{"compound": "tetragonal SrCu4Sn2", "space_group": "I4/mcm, No. 140", "method": "PBE", "crystallographic density D_x [g/cm^3]": 7.20, "signed distance to the hull of all other phases (positive above) [meV atom⁻¹]": 30, "cohesive energy E_c [eV atom⁻¹]": 3.37, "electronic density of states at the Fermi level N(E_F) [per eV per atom]": 0.31}
{"compound": "cubic RbBF4", "space_group": "F-43m, No. 216", "method": "r2SCAN", "ΔH_f [eV atom⁻¹]": -3.2, "observed": "RbBF4 (Pnma): formation enthalpy -1880 kJ/mol"}
{"compound": "tetragonal NaVN2", "space_group": "I-42d, No. 122", "system": "ion: Na, by: vacancy, directions: 3", "method": "r²SCAN (on a learned potential's structures, which DFT didn't relax again where its forces were small, with any size correction from that potential's own relaxations)", "sodium vacancy migration energy for three-dimensional diffusion [eV]": 0.12}
{"compound": "cubic Co2S", "space_group": "Fm-3m, No. 225", "method": "PBE", "maximum on-site magnetic moment [μB]": 0.14, "μ_0M [T]": 0.09, "spin polarization ratio at the Fermi energy (absolute value) [%]": 62, "energy by which FM order is favored over the best competing order [meV per magnetic atom]": 1}
{"compound": "tetragonal Ba2FeO4", "space_group": "I4/mmm, No. 139", "system": "Va_O^{0} defect, oxygen-rich environment", "method": "r²SCAN+U", "E_f [eV]": 1.4}
{"compound": "orthorhombic YScNi", "space_group": "Pnma, No. 62", "system": "H_i defect", "method": "r2SCAN", "H binding energy (one added atom) [eV]": 0.90, "V(host + one H atom) − V(host) [Å3]": 2.0, "change in total magnetization of the cell upon insertion of one H atom [μB]": 0.00}
{"compound": "HF with O=C(O)C(F)(F)C(F)(F)F as an additive (temperature 265 °C, pressure 3000 Pa)", "method": "B3LYP-D3(BJ) saddle energies with OrbMol vibrations in Eyring rates", "remark": "the pressure is the additive's, beside 1,000 Pa of HF", "ratio of additive-assisted to total nitride etch rate": 0.83, "common logarithm of the nitride etching rate in nanometres per minute": -1.99, "log10 of the nitride selectivity": 3.40}
{"compound": "orthorhombic PbZrO3", "space_group": "Ima2, No. 46", "method": "r2SCAN", "ionisation energy of a hydrogen-like donor [meV]": 0.760, "orbit radius of a donor electron in the hydrogenic model [angstrom]": 94.6, "static permittivity ε_s in the screened Coulomb potential of a point charge": 104.7}